Compound  Symmetry  Case  Method  Remark  Result
copper  Fm-3m, #225  (100) cleavage with Ag replacing Cu atoms at the fracture plane, 3.92 Ag per nm² or 1 per 4 primitive cells of the plane, neutral cell, cut between atomic planes 1.79 Å apart  PBEsol on rescaled r2SCAN geometries  not checked against measurements  relaxed cleavage energy (sum over both faces) 3.25 J/m2
bare Rh(111)  -  surface Rh atom (bonded to 9 Rh, and to Ga of the adsorbate; level with the adsorbate-free surface's top heavy atom) beside intact adsorbed GaCl3, coverage 1.01 per nm²  RPBE ΔSCF on r2SCAN+rVV10 geometries  its lab check passed, but had no case like this; at best metastable, as a reacted form is lower  Rh 3d5/2 binding energy (referenced to the Fermi level, calibrated to one measured line) 306.96 eV; Rh 3d5/2 chemical shift referenced to the substrate's own Rh 3d5/2 line -0.26 eV
amorphous In-Zn oxide (In:Zn = 2:1)  -  O atom (bonded to 2 In and 2 Zn; 3.77 Å from the defect) at an O vacancy holding two H (charge +2; as one H on metal and a hydroxyl; the missing O was bonded to 3 In and 1 Zn; nearest metals In at 2.1 Å, In at 2.1 Å, In at 2.6 Å, Zn at 2.9 Å and In at 3.2 Å)  HSE06 on r2SCAN geometries  such values missed their lab check; a learned potential made the glass  NQCC C_Q for ¹⁷O 1.37 MHz
amorphous In-Ga-O with In:Ga = 1:2  -  O atom (neighbours Ga at 1.89 Å (which has 5 O), In at 2.11 Å (5 O), In at 2.14 Å (5 O), In at 2.36 Å (6 O)), defect-free, quenched sample 4, 1 eV broadening, energy scale calibrated to ZnO's measured peak  r2SCAN with a full core hole  such values missed their lab check; a learned potential made the glass  oxygen K-edge photoabsorption onset (defined by σ reaching 0.25 Mb) 531.84 eV; E_centroid (O K-edge XAS, 528–548 eV) 538.78 eV; energy position of peak 1 of 3 in the O K-edge X-ray absorption near-edge structure 533.3 eV; photon energy of O K-edge absorption peak 2 of 3 540.7 eV; O K-edge absorption peak energy (3rd of 3 peaks) 545.0 eV